First-principles data

With HSE06 (relaxed in HSE06), we obtain for interstitial H in amorphous In2O3 (remark: a learned potential made the glass; not checked against measurements; the RPA puts such levels lower in energy) a σ[ε(+1/-1)] across samples (lowest-energy site for each q, only the hydride for q = -1) of 0.12 eV.

With r2SCAN meta-GGA, we obtain for interstitial hydrogen in amorphous InGaZnO₄ (remark: a learned potential made the glass; not checked against measurements; the RPA puts such levels lower in energy) a σ[ε(+1/-1)] across samples (lowest-energy site for each q, only the hydride for q = -1) of 0.07 eV.

Calculations on H_i defect in amorphous Ga-Zn oxide, cation ratio Ga:Zn = 1:5 with HISS (remark: a learned potential made the glass; not checked against measurements; some of its traps are shallow in r2SCAN, and may ionise in a larger cell) yield a SD over samples of the (+1/-1) charge-transition level between the most stable sites of each charge of 0.19 eV.

Calculations on H interstitial in amorphous In-Ga-Zn-O (In:Ga:Zn = 3:1:2) with HSE06 hybrid DFT (remark: a learned potential made the glass; not checked against measurements; the RPA puts such levels lower in energy) yield a σ[ε(+1/-1)] across samples (lowest-energy site for each q, only the hydride for q = -1) of 0.08 eV.

With HSE06 (relaxed in HSE06), we obtain for an O vacancy in amorphous In-Ga-Zn oxide (In:Ga:Zn = 1:1:4) (remark: a learned potential made the glass; not checked against measurements; the RPA puts such levels lower in energy) a SD over samples of the (+2/0) charge-transition level between the most stable sites of each charge of 0.16 eV.

Calculations on interstitial H in amorphous In-Zn oxide (In:Zn = 1:5) with HSE06 (relaxed in HSE06) (remark: a learned potential made the glass; not checked against measurements; the RPA puts such levels lower in energy; some of its traps are shallow in r2SCAN, and may ionise in a larger cell) yield a SD over samples of the (+1/-1) charge-transition level between the most stable sites of each charge of 0.24 eV.

Calculations on H_i defect in amorphous In-Zn oxide, cation ratio In:Zn = 1:1 with HSE06 hybrid DFT (remark: a learned potential made the glass; not checked against measurements; the RPA puts such levels lower in energy; some of its traps are shallow in r2SCAN, and may ionise in a larger cell) yield a SD over samples of the (+1/-1) charge-transition level between the most stable sites of each charge of 0.23 eV.

Calculations on interstitial H in amorphous In-Zn oxide (In:Zn = 1:3) with HSE06 hybrid DFT (remark: a learned potential made the glass; not checked against measurements; the RPA puts such levels lower in energy) yield a σ[ε(+1/-1)] across samples (lowest-energy site for each q, only the hydride for q = -1) of 0.10 eV.

With HSE06 hybrid DFT, we obtain for H_i defect in amorphous In-Zn oxide, cation ratio In:Zn = 2:1 (remark: a learned potential made the glass; not checked against measurements; the RPA puts such levels lower in energy; some of its traps are shallow in r2SCAN, and may ionise in a larger cell) a SD over samples of the (+1/-1) charge-transition level between the most stable sites of each charge of 0.12 eV.

Calculations on oxygen vacancy (V_O) in amorphous indium gallium oxide with In:Ga = 1:5 with HSE06 (relaxed in HSE06) (remark: a learned potential made the glass; not checked against measurements; the RPA puts such levels lower in energy) yield a SD over samples of the (+2/0) charge-transition level between the most stable sites of each charge of 0.13 eV.

With HISS, we obtain for H interstitial in amorphous In-Ga-Zn-O (In:Ga:Zn = 3:2:1) (remark: a learned potential made the glass; not checked against measurements) a σ[ε(+1/-1)] across samples (lowest-energy site for each q, only the hydride for q = -1) of 0.14 eV.